| Formula | Space group | Functional | Volume [Å³ per atom] |
|---|---|---|---|
| monoclinic Au6ScZr2 | C2/m, monoclinic | MACE-MPA-0 (machine-learned potential) | 19.2 |
| CrFePd3Pt3 | Amm2 | DFT (r2SCAN) | 14.7 |